Computed values

Calculations on Pb2YNbO6 (space group Fm-3m) with PBEsol yield a theoretical density of 7.965 g cm⁻³, a mean distance to the closest neighbouring atom of 2.189 angstrom, an a of 8.326 angstrom and an average Pb-site bond length (12 nearest neighbors) of 2.946 angstrom.
With LDA, we obtain for Pb2InAsO6 (space group P4/mmm) a theoretical density of 9.238 g cm⁻³, a mean distance to the closest neighbouring atom of 2.077 angstrom, an a of 4.001 angstrom, a c of 7.861 angstrom and an average As-site bond length (6 nearest neighbors) of 1.914 angstrom.
Calculations on BaPbTi2O6 (space group Pmm2) with PBE yield a theoretical density of 6.346 g cm⁻³, a mean distance to the closest neighbouring atom of 2.026 angstrom, an a of 3.907 angstrom, a b of 7.800 angstrom, a c of 4.605 angstrom and an average Ba-site bond length (8 nearest neighbors) of 2.794 angstrom.
With PBEsol, we obtain for germanium monosulfide (space group P6_3mc) (at 2 GPa) a theoretical density of 3.780 g cm⁻³. Measurements on GeS (amorphous) at ambient pressure find a density of 3.31 g/cm³ (red-brown form, specific gravity).
With PBE, we obtain for Al5P4As (space group I-4m2) a theoretical density of 2.593 g cm⁻³, a mean distance to the closest neighbouring atom of 2.397 angstrom, an a of 3.925 angstrom, a c of 27.74 angstrom and an average Al-site bond length (4 nearest neighbors) of 2.403 angstrom.
With r2SCAN, we obtain for cubic barium zirconate (+2.25% uniaxial strain along [001]) a theoretical density of 6.090 g cm⁻³, a mean distance to the closest neighbouring atom of 2.278 angstrom, a minimum distance from Zr to its nearest neighbors of 2.094 angstrom, a longest Zr–neighbour distance in the first coordination sphere of 2.150 angstrom and a strain averaged over the two transverse directions of -0.452 %. As measured, unstrained BaZrO3 (cubic, Pm-3m) has a density of 6.26 g/cm³ (theoretical (X-ray) density).
Calculations on Zn6SiGeO2 (space group Imm2) with PBE yield a theoretical density of 5.617 g cm⁻³, a mean distance to the closest neighbouring atom of 2.233 angstrom, an a of 5.311 angstrom, a b of 9.819 angstrom, a c of 5.952 angstrom and an average Zn-site bond length (2 nearest neighbors) of 2.264 angstrom.
With r2SCAN, we obtain for perovskite-type YRh3B (space group Pm-3m) (+1.5% biaxial strain in the (110) plane) a theoretical density of 9.137 g cm⁻³, a mean distance to the closest neighbouring atom of 2.263 angstrom, a minimum distance from B to its nearest neighbors of 2.092 angstrom, a longest B–neighbour distance in the first coordination sphere of 2.121 angstrom and a lattice strain perpendicular to the (110) planes of -1.243 %.